pristine (0001) facet of Ru, ordered monolayer of the carboxylic acid C5H10O2 (R-COOH → RCOO* + ½ H2, R = butyl), 4.54 molecules per nm², 2 per cell
functional: optB88-vdW on rev-vdW-DF2 geometries
remark: not checked against measurements; noisy by about 0.05 eV
Φ_bare: 5.32 eV

bare Cu(111), ordered monolayer of the amine C8H19N (R-NH2 → RNH2*, R = octyl), 4.55 molecules per nm², 1 per cell
functional: optB88-vdW on rev-vdW-DF2 geometries
remark: not checked against measurements; noisy by about 0.05 eV
Φ_bare: 5.08 eV

pristine (110) facet of Mo, ordered monolayer of the amine C18H39N (R-NH2 → RNH2*, R = octadecyl), 4.09 molecules per nm², 2 per cell
functional: optB88-vdW on rev-vdW-DF2 geometries
remark: not checked against measurements; noisy by about 0.05 eV
Φ_bare: 4.85 eV

uncoated TiN(100) substrate, ordered monolayer of the thiol C6H6S (R-SH → RS* + ½ H2, R = phenyl), 3.74 molecules per nm², 1 per cell
functional: optB88-vdW on rev-vdW-DF2 geometries
remark: not checked against measurements; noisy by about 0.05 eV
Φ_bare: 3.20 eV

bare Ta(110), ordered monolayer of the carboxylic acid C5H10O2 (R-COOH → RCOO* + ½ H2, R = butyl), 4.35 molecules per nm², 1 per cell
functional: r²SCAN+rVV10 on rev-vdW-DF2 geometries
remark: not checked against measurements
Φ_bare: 5.01 eV

pristine (111) facet of Au, ordered monolayer of the phosphonic acid C12H27O3P (R-PO(OH)2 → RPO3* + H2, R = dodecyl), 4.58 molecules per nm², 1 per cell
functional: optB88-vdW on rev-vdW-DF2 geometries
remark: not checked against measurements; noisy by about 0.05 eV; without the herringbone reconstruction
Φ_bare: 5.46 eV

bare Ag(111), ordered monolayer of the thiol C11H24S (R-SH → RS* + ½ H2, R = undecyl), 3.97 molecules per nm², 2 per cell
functional: BEEF-vdW on rev-vdW-DF2 geometries
remark: not checked against measurements
Φ_bare: 4.67 eV

bare Co(0001), ordered monolayer of the phosphonic acid C12H27O3P (R-PO(OH)2 → RPO3* + H2, R = dodecyl), 3.17 molecules per nm², 1 per cell
functional: optB88-vdW on rev-vdW-DF2 geometries
remark: not checked against measurements; noisy by about 0.05 eV
Φ_bare: 5.24 eV